Computed values

We ran r²SCAN on r²SCAN+rVV10 geometries on intact adsorbed HfCp(NMe2)3 on pristine Ru(0001) (at a coverage of 0.99/nm²) and found that its work function after adsorption is 3.04 eV.
We ran r²SCAN on r²SCAN+rVV10 geometries on reacted Cl2 (split into 2 × Cl (on Co and Si)) on uncovered (111) face of CoSi2 with a terminal silicon–cobalt–silicon trilayer (at a coverage of 0.91/nm²) (remark: other products may be lower) and found that its work function after adsorption is 5.13 eV.
When reacted SiCl4 (split into Cl2Si (on Ru) and 2 × Cl (on Al and Ru)) on clean (110)-oriented RuAl surface (at a coverage of 1.00/nm²) is calculated with r²SCAN on r²SCAN+rVV10 geometries (remark: other products may be lower), the work function after adsorption is 4.89 eV.
We ran r²SCAN on r²SCAN+rVV10 geometries on intact adsorbed Zr(NMe2)4 on pristine Ir(111) (at a coverage of 0.98/nm²) and found that its work function after adsorption is 3.90 eV.
We ran r²SCAN on r²SCAN+rVV10 geometries on intact adsorbed NO2 on bare Cu(111) (coverage 1.14 per nm²) and found that its work function after adsorption is 5.30 eV.
We ran r²SCAN on r²SCAN+rVV10 geometries on the adsorbed product of the step Ru(dmbd)(CO)3 → Ru(dmbd)(CO)2* + CO* (dmbd = 2,3-dimethylbutadiene) on bare Mo(110) (coverage 0.89 per nm²) (remark: the product may have lower forms) and found that its work function after adsorption is 4.13 eV.
When reacted HF (split into F (on W) and H (on W)) on bare W(110) (coverage 0.88 per nm²) is calculated with r²SCAN on r²SCAN+rVV10 geometries (remark: other products may be lower), the work function after adsorption is 4.86 eV.